Calculated properties

Within r2SCAN meta-GGA, CoPtNi2 (space group P4mm) is found to have an a-axis length of 2.613 Å and a length of lattice vector c of 7.013 Å.
F6Fr2NaRh (space group Fm-3m, no. 225) was studied in DD-r2SCANH, where its calculated width of the largest electronic gap close to E_F equals 7.314 eV and its calculated E_LUMO − E_HOMO equals 7.314 eV.